Computed values

1. Ba3Zr2Se2S5 in P42/mnm: DFT (r2SCAN) ρ_calc 4.56 g/cm3, energy relative to competing phases 7 meV per atom, energy of cohesion 5.27 eV/atom